- Ba2Pt2Pd2As3 (I-4m2, no. 119), on the lattice of Ba2Pt2Pd2P3: PET-MAD-S 1.6 (machine-learned potential) bulk modulus K 136 GPa
- BaSbO3 (C2/m, no. 12): SevenNet-l3i5 (machine-learned potential) (remark: doubtful: the cell is unstable against strain in DFT) bulk modulus K 117 GPa
- LaInSe2 (Pm, no. 6): PET-OMat-S (machine-learned potential) bulk modulus K 54 GPa
- Li7Au2 (P-31m, no. 162): MACE-MPA-0 (machine-learned potential) bulk modulus K 28 GPa
- NbTaIr6 (P-6m2, no. 187): PET-OMAD-S (machine-learned potential) bulk modulus K 328 GPa
- BeZn4Te5 (I-4): DFT-PBEsol bulk modulus K 52 GPa
- Ag2CdSnSe3Te (Cm, no. 8): DFT (r2SCAN) bulk modulus K 47 GPa
- NbIr2 (Fd-3m, no. 227): PET-OMat-S (machine-learned potential) bulk modulus K 271 GPa